DFT results

[r2SCAN meta-GGA] WCo₃PtNi₃ [P4̄m2], uniaxially strained by -2% along [110]: lattice parameter a = 3.610 Å, cell length c = 7.211 Å, density = 12.93 g/cm^3, mean NN distance = 2.525 Å, shortest bond length from W to its first coordination sphere = 2.523 Å, first-shell W bond distance (max.) = 2.575 Å